Simulation summary

At the LDA+SOC level, VZr2S3Se3 (P3m1) shows a mean density of states in a window of roughly ±0.2 eV centred on E<sub>F</sub> of 0.342 states/eV per atom, a largest local spin magnetic moment μ<sub>spin</sub> of 1.136 μB and a largest single-atom μ<sub>orb</sub> (magnitude) of 0.018 μB.
According to HSE06, HfZrMoRh (F-43m) has a mean density of states in a window of roughly ±0.2 eV centred on E<sub>F</sub> of 0.499 states/eV per atom, a mean Fermi velocity ⟨v<sub>F</sub>⟩ of 5.804 10⁵ m/s, a Voigt–Reuss–Hill shear modulus of 83.45 GPa, a polycrystalline Young's modulus (Hill) of 216.9 GPa, a single-crystal elastic constant C11 of 352.4 GPa and a single-crystal elastic constant C12 of 94.70 GPa.
At the r2SCAN level, Ti<sub>4</sub>In<sub>3</sub> (P6/mmm) shows a mean density of states in a window of roughly ±0.2 eV centred on E<sub>F</sub> of 0.496 states/eV per atom.
According to optB86b-vdW+SOC, BaMn<sub>2</sub>BiAs (I4mm) (remark: not the ground state) has a mean density of states in a window of roughly ±0.2 eV centred on E<sub>F</sub> of 0.680 states/eV per atom, a largest local spin magnetic moment μ<sub>spin</sub> of 2.225 μB and a largest single-atom μ<sub>orb</sub> (magnitude) of 0.048 μB.